First-principles data

Crystal & Space group & Functional & Remark & Net magnetic moment [μB/atom] \\
\hline
MgRu2Zn & I4/mmm & r2SCAN & - & 0.73 \\
BaGe3 & P63/mmc, No. 194 & r2SCAN & - & 0.00 \\
SnSrBa & F-43m, No. 216 & r2SCAN & - & 0.00 \\
Mg4Zr7N11 & C2/m & r²SCAN+rVV10 & - & 0.00 \\
Ga2CdSiAs4 & I-42m, No. 121 & r²SCAN+rVV10 & - & 0.00 \\
ScY3O6 & Ia-3, No. 206 & r²SCAN0 & - & 0.00 \\
Ba4Fe4O11 & I4/mmm & r2SCAN & - & 0.00 \\
TcTe2 & C2/m & vdW-DF-cx & - & 0.00 \\
Rb3As4OBr2Cl4F7 & P1 & HSE06 & - & 0.00 \\
In2Ca5Sb2P4 & Pbam, No. 55 & r2SCAN & - & 0.00 \\
Ti3N7 & I4/mmm, No. 139 & r2SCAN & - & 0.00 \\
ZnGe2Se & R3m, No. 160 & r²SCAN+rVV10 & - & 0.00 \\
MgRuN2 & Pna21 & HSE06 & - & 0.00 \\
YS2 (yttrium disulfide) & C2/m, No. 12 & r2SCAN & - & 0.00 \\
AgCa3HClF3 & Imm2, No. 44 & r2SCAN & - & 0.00 \\
Au5Na3S4 & R-3m, No. 166 & r2SCAN & - & 0.00 \\
HgSbO3 & C2/m, No. 12 & HSE06 & - & 0.00 \\
ordered In0.25Al0.75N & P63mc, No. 186 & HSE06 & - & 0.00 \\
Pt2ScGe & Cmcm, No. 63 & PBEsol & - & 0.00 \\
WVSr2O6 & P4/mmm, No. 123 & r2SCAN & - & 0.01 \\
ZnNiErSi2 & P4/nmm, No. 129 & r2SCAN & 4f moments left out & 0.00 \\
r-boron nitride & R3m, No. 160 & r²SCAN+D4 & - & 0.00 \\
GePO3N & P1, No. 1 & r2SCAN & - & 0.00 \\
Sr6Ca2MgTe9 & P-3m1 & r2SCAN & - & 0.00 \\